Pd2PtSb [F-43m] by r2SCAN → permittivity at 633 nm (ε1) -6.7, permittivity at 633 nm (ε2) 9.2
C8H9BrN2O [P2_1] by r2SCAN+rVV10 → mean Bader charge (C) 0.16 e, mean Bader charge (H) 0.20 e, mean Bader charge (O) -1.28 e, mean Bader charge (N) -0.85 e, mean Bader charge (Br) -0.10 e
Mg2Pt3Si2 [R3m] by r2SCAN → wavelength (dip in reflectance) 400 nm, reflectance (dip in reflectance) 34 %
NpS4Tl4 [C2/m] by r2SCAN+rVV10 → mean electron mass 5.40 m_e
ulexite (NaCaB5O6(OH)6·5H2O) by r2SCAN+rVV10 → energy above hull 0.0 meV/atom, cohesive energy 4.78 eV/atom, density 2.05 g/cm³; vs observed: density = 1.95 g/cm³ (ulexite, specific gravity)
AsSc6Sn2 [P-62m] by r2SCAN → absorption of a small sphere in water (400 to 700 nm) 17 μm²/μm³, absorption of a small sphere in water (700 to 1350 nm) 5.9 μm²/μm³
C2FeLa2 [C2/m] by r2SCAN → band centre from the Fermi level (filled shells, C 2p) -2.55 eV
MgPtRh2 [Imma] by r2SCAN → permittivity at 633 nm (ε1) -21, permittivity at 633 nm (ε2) 18
CaLaAuGe [F-43m], 197Au Mössbauer spectrum by r2SCAN → quadrupole splitting (Au) 0.00 mm/s
PtRu3Ti4 [Pmmm] by r2SCAN → mean Bader charge (Ti) 1.46 e, mean Bader charge (Ru) -1.38 e, mean Bader charge (Pt) -1.72 e
Ge4In2Ir4La [I-42m] by r2SCAN → mean Bader basin volume (La) 21.6 Å³, mean Bader basin volume (Ir) 21.6 Å³, mean Bader basin volume (In) 18.7 Å³, mean Bader basin volume (Ge) 16.4 Å³
BiMg2 [P4/nmm] by r2SCAN+rVV10 → states at the Fermi level 0.41 per eV per atom
MgRu2Sn [Fm-3m] by r2SCAN → bulk modulus 174 GPa
CdGdRbS3 [Cmcm] by r2SCAN+rVV10 → electrons per atom (filled shells, Rb 4p) 6.0, band centre from the valence band top (filled shells, Rb 4p) -10.07 eV, electrons per atom (filled shells, Gd 5d) 1.9, electrons per atom (filled shells, Gd 4f) 7.1, band centre from the valence band top (filled shells, Gd 4f) -3.98 eV, electrons per atom (filled shells, Cd 4d) 10
AgCa2Zn16 [R3m] by r2SCAN → colour CIELAB (L*) 86, colour CIELAB (a*) 0.00, colour CIELAB (b*) -3, colour CIELAB (C*) 3
Au2CuSc4Zn [R-3m] by r2SCAN → calculated band gap with spin-orbit coupling 0.00 eV